Simulation summary

Formula	Symmetry	Theory	Magnetization M [μ_B/atom]
Ce(CN₂)F	Cmcm	r²SCAN	0.00